DFT results

formula  system  method  remark  intrinsic-atomic-orbital (IAO) charge of Si (ground state) [e]
pseudomorphic silicon on Si₀.₇₅Ge₀.₂₅(001)  Si atom (bonded to 1 H at 1.67 Å, 3 Si at 2.34 Å and 1 Ge at 2.59 Å; bonded to the added H; 7.8 Å into the Si0.75Ge0.25 from the other interface) at interstitial H (charge -1; 7.7 Å into the Si0.75Ge0.25 from the interface) in a stack  HSE06  one small model of the interface  0.09
ZrO₂ on SiO₂ (both amorphous)  Si atom (bonded to 3 O at 1.66 to 1.70 Å and 1 Zr at 2.88 Å; 1.4 Å from the defect's centre; 0.9 Å into the amorphous SiO2 from the interface) at an O vacancy (charge 0; 0.3 Å into the amorphous ZrO2 from the interface) in a stack  HSE06  one small model of the interface  1.02
HfO₂ on SiO₂ (both amorphous)  Si atom (bonded to 1 H at 1.49 Å and 3 O at 1.60 to 1.63 Å; bonded to the added H; 1.3 Å into the amorphous SiO2 from the interface) at an O vacancy with added H (charge +1; at the interface) in a stack  HSE06  one small model of the interface  1.60
SiO₂ film on (112̄0)-oriented 4H-SiC  Si atom (bonded to 2 O at 1.58 to 1.59 Å and 1 C at 1.79 Å; 1.8 Å from the defect's centre; 0.5 Å into the amorphous SiO2 from the interface) at an O vacancy (charge +2; 2.0 Å into the amorphous SiO2 from the interface) in a stack  HSE06  one small model of the interface; atoms move off their sites  1.62
Si₀.₇₅Ge₀.₂₅(110) strained to Si, with nitrided SiO₂ on top  Si atom (bonded to 3 O at 1.60 to 1.61 Å and 1 N at 1.73 Å; bonded to the added O; 0.8 Å into the amorphous SiO2 from the interface) at an N dangling bond (backed by two Si) with O in place of the N (charge 0; 0.1 Å into the amorphous SiO2 from the interface) in a stack  HSE06  one small model of the interface  1.74
SiO₂-covered Si(110)  Si atom (bonded to 3 Si at 2.33 to 2.38 Å; 2.1 Å from the defect's centre; 3.0 Å into the Si from the interface) at a Si vacancy (charge -2; 2.9 Å into the Si from the interface) in a stack  HSE06  one small model of the interface  -0.25